Computed values

Crystal	Case	Method	Remark	Result
2×1 reconstruction of the clean Si(001) surface	reaction Si3H8(g) → Si2H5* + SiH3* (dissociative adsorption; the two halves go to facing atoms of two dimer rows) at whichever two nearby dimer atoms give the lowest path (bare Si and bare Si), 2.36 nm² surface cell	transition-state theory on HSE06-D3(BJ)//r2SCAN+rVV10	r2SCAN+rVV10 missed its lab check on barriers; a lower path may exist; a state with two lone dangling bonds may have a lower, spin-polarized form; its electronic state is in doubt	log10 of the rate in s⁻¹ per unoccupied site for gas-phase reactant at 1 Torr crossing the barrier at 400 °C -1.1; log10 of the rate in s⁻¹ per unoccupied site for gas-phase reactant at 1 Torr crossing the barrier at 600 °C -0.5; log10 of the rate in s⁻¹ per unoccupied site for gas-phase reactant at 1 Torr crossing the barrier at 800 °C -0.1; log10 of the rate in s⁻¹ per unoccupied site for gas-phase reactant at 1 Torr crossing the barrier at 1000 °C 0.3; log10(k/s⁻¹) from the adsorbed state at 400 °C 3.4; log10(k/s⁻¹) from the adsorbed state at 600 °C 5.6
(0001) face of alpha-quartz SiO2 bearing 9.7 geminal silanols per square nanometer	etch step (*O)2SiF(OH) + HF(g) → (*O)2SiF2 + H2O(g) (HF replacing OH), 1.44 nm² surface cell	transition-state theory on HSE06-D3(BJ)//r2SCAN+rVV10	r2SCAN+rVV10 missed its lab check on barriers	log10 of the forward rate per vacant site (s⁻¹) from the gas at a reactant partial pressure of 1 Torr and 25 °C -7.8; log10 of the forward rate per vacant site (s⁻¹) from the gas at a reactant partial pressure of 1 Torr and 250 °C -3.6; log10 of the forward rate per vacant site (s⁻¹) from the gas at a reactant partial pressure of 1 Torr and 600 °C -1.3; log10(k/s⁻¹) for barrier crossing from the adsorbed state at 25 °C -5.9; log10(k/s⁻¹) for barrier crossing from the adsorbed state at 250 °C 1.8; log10(k/s⁻¹) for barrier crossing from the adsorbed state at 600 °C 5.9